Computed values

## orthorhombic Sn3Ge3Si4 [Imm2, orthorhombic], -0.75% uniaxial strain along [010]
PBE results
theoretical band gap: 0.0 eV

## rhombohedral GeSi6 [R3m, rhombohedral]
HSE06 results
theoretical band gap: 1.1 eV

## GaAlTe2, sheet, +1.6% biaxial strain in its plane
PBEsol results
mean NN distance: 2.581 Å
thickness excluding van der Waals radii: 4.988 Å
minimum first-shell distance around Al: 2.477 Å
largest Al–ligand distance in the first coordination shell: 2.685 Å

## CaF2-type NiSi2, +2% biaxial strain in the (111) plane
SevenNet-l3i5 (machine-learned potential) results
E(ε) − E(0): 4.163 meV per atom
mean in-plane normal stress in the tension-positive convention: 2.598 GPa

## W2MoGe2Si4 [Cm]
PBEsol results
unit cell dimension a: 8.565 Å
lattice parameter b: 3.232 Å
unit-cell parameter c: 9.719 Å
density ρ: 9.616 g/cm3
mean NN distance: 2.603 Å
∠(a, c) of the conventional cell: 112.2 °

## monoclinic ZrNbNi2 [Pm, monoclinic], -3.6% uniaxial strain along [010]
PET-OMAD-S (machine-learned potential) results
atomic volume: 15 Å3/atom

## rhombohedral InGaNSb [R3m, rhombohedral], -1.6% uniaxial strain along [0001]
PBEsol results
⟨ε_⊥⟩: 0.468 %

## monoclinic Co4B3 [C2/c, monoclinic], -3% uniaxial strain along [010]
PET-OMat-S (machine-learned potential) results
atomic volume: 8 Å3/atom

## cubic MnAu [Pm-3m, cubic]
r2SCAN results
remark: not the ground state
magnetic moment per atom: 2.2 μB/atom

## alpha-LiIO3, +2% uniaxial strain along [0001]
LDA results
E(ε) − E(0): 0.909 meV per atom
uniaxial tensile stress (negative in compression): 1.251 GPa

## 1T-HfS2 [P-3m1, trigonal]
optB88-vdW results
G_H: 28.74 GPa
Young's modulus (Voigt–Reuss–Hill average): 70.31 GPa
elastic constant C11: 146.6 GPa
elastic constant C12: 29.07 GPa
elastic constant C13: 11.29 GPa

## xenotime YPO4 [I41/amd]
MACE-MPA-0+D3(BJ) (machine-learned potential) results
formation energy per atom: -3.3 eV atom⁻¹